DFT results

Q: What does PBE0 give for a neutral S antisite on the Pb site (site 1 of 2) in Pb3SnS4 [Amm2] (periodic cell with 24 atoms) (remark: doubtful)?
A: The calculated widest gap near the Fermi level is 1.196 eV and the calculated gap between filled and empty levels is 1.196 eV.